First-principles data

Q: What does DFT-r2SCAN give for Li4FeSb2 (lithium iron antimonide) in P4/nmm, no. 129?
A: The net magnetic moment μ is 0.0 μB per atom.

Q: What does DFT-PBEsol give for TcPtB (technetium platinum boride) in P-3m1, no. 164?
A: The net magnetic moment μ is 0.0 μB per atom.

Q: What does r2SCAN+rVV10 give for Sr2I3Br in Pmc21, no. 26?
A: The net magnetic moment μ is 0.0 μB per atom.

Q: What does DFT-r2SCAN give for YZrAs2 (yttrium zirconium arsenide) in R-3m, no. 166?
A: The net magnetic moment μ is 0.0 μB per atom.

Q: What does r2SCAN+D4 give for AuCN in P6mm, no. 183?
A: The net magnetic moment μ is 0.0 μB per atom.

Task: estimate the DFT-r2SCAN result for NaAuSe (sodium gold selenide) in Cmcm, no. 63.
Answer: net magnetic moment μ 0.0 μB per atom

Q: What does DFT-r2SCAN give for Li2MoO4 (lithium molybdenum oxide) in I-42m, no. 121?
A: The net magnetic moment μ is 0.0 μB per atom.

Q: What does DFT-HSE06 give for Nb2O5 in Pbam?
A: The net magnetic moment μ is 0.0 μB per atom.

Task: estimate the DFT-r2SCAN result for NbCoP2 (niobium cobalt phosphide) in Pnma, no. 62.
Answer: net magnetic moment μ 0.0 μB per atom

Task: estimate the r2SCAN+rVV10 result for SrCaIBr3 in P21/c.
Answer: net magnetic moment μ 0.0 μB per atom

Task: estimate the DFT-r2SCAN result for BaAuGe (barium gold germanide) in P-6m2, no. 187.
Answer: net magnetic moment μ 0.0 μB per atom

Task: estimate the DFT-r2SCAN result for the Ba-Cu-Ag compound Ba2Cu3Ag in Pmm2, no. 25.
Answer: net magnetic moment μ 0.0 μB per atom

Task: estimate the r2SCAN+U result for GaCrO3 in R3c.
Answer: net magnetic moment μ 0.6 μB per atom

Task: estimate the DFT-r2SCAN result for Li2CuN (lithium copper nitride) in P6/mmm, no. 191.
Answer: net magnetic moment μ 0.0 μB per atom

Task: estimate the r2SCAN+rVV10 result for SeO2 in Ama2, no. 40.
Answer: net magnetic moment μ 0.0 μB per atom

Task: estimate the DFT-r2SCAN result for Li2CaSiO4 in I-42m, no. 121.
Answer: net magnetic moment μ 0.0 μB per atom

Task: estimate the DFT-PBE result for CaCdGe in P4/nmm.
Answer: net magnetic moment μ 0.0 μB per atom

Q: What does DFT-r2SCAN give for HgCd(SeCN)4 in I-4, no. 82?
A: The net magnetic moment μ is 0.0 μB per atom.

Task: estimate the DFT-r2SCAN result for LaNi2H4 in Cmmm.
Answer: net magnetic moment μ 0.0 μB per atom

Q: What does r2SCAN+rVV10 give for AcRu2As2 (actinium ruthenium arsenide) in I4/mmm, no. 139?
A: The net magnetic moment μ is 0.0 μB per atom.

Task: estimate the HSE06+D3 result for In2ZrS4Cl2 in P-3m1, no. 164.
Answer: net magnetic moment μ 0.0 μB per atom

Q: What does DFT-r2SCAN give for the Y-Ag-Al compound YAgAl2 in R-3m, no. 166?
A: The net magnetic moment μ is 0.0 μB per atom.

Task: estimate the r2SCAN+rVV10 result for KCuI2 in I4/mcm.
Answer: net magnetic moment μ 0.0 μB per atom

Q: What does DFT-r2SCAN give for PrCu2Si2 (praseodymium copper silicide) in I4/mmm, no. 139 (remark: 4f moments left out)?
A: The net magnetic moment μ is 0.0 μB per atom.

Q: What does DFT-r2SCAN give for Li2Sn2O5 (lithium tin oxide) in C2/m, no. 12?
A: The net magnetic moment μ is 0.0 μB per atom.

Task: estimate the r2SCAN+rVV10 result for RbTh2Se6 (rubidium thorium selenide) in Immm, no. 71.
Answer: net magnetic moment μ 0.0 μB per atom

Task: estimate the DFT-PBE result for Ni2ZrTe2 (nickel zirconium telluride) in P-3m1, no. 164.
Answer: net magnetic moment μ 0.0 μB per atom

Q: What does DFT-r2SCAN give for the Zr-Ga compound Zr2Ga3 in Fdd2, no. 43?
A: The net magnetic moment μ is 0.0 μB per atom.

Q: What does DFT-r2SCAN give for LiAl(SO4)2 in P-4, no. 81?
A: The net magnetic moment μ is 0.0 μB per atom.

Q: What does DFT-r2SCAN give for Sc5S6 (scandium sulfide) in C2/m, no. 12?
A: The net magnetic moment μ is 0.0 μB per atom.

Q: What does DFT-r2SCAN give for MgCdSi2Se6 in C2?
A: The net magnetic moment μ is 0.0 μB per atom.

Q: What does DFT-PBEsol give for Ga6S7 in P3m1?
A: The net magnetic moment μ is 0.0 μB per atom.